DFT results

| Compound | System | Functional | Remark | min. nonbonded d(H···In), H in adsorbate, In in surface [angstrom] | Largest change in C-H bond length on adsorption [angstrom] | Maximum adsorption-induced C–C bond length change [angstrom] |
|---|---|---|---|---|---|---|
| C2H6/In0.5Ga0.5As(110) adsorption system with a bare substrate | intact molecule, surface coverage 0.69 nm^-2 | r2SCAN+rVV10 | the alloy is an ordered stand-in | 2.62 | 0.009 | -0.002 |